compound  case  method  CBM depth below vacuum [eV]
BC8 elemental tin  (110)-oriented surface, 8.4 Å slab, dangling bonds saturated with H  DFT (PBEsol)  4.3